Computed values

Pd4Ge4Se3S [P1, #1]
functional: DFT-PBEsol
calculated band gap: 0.00 eV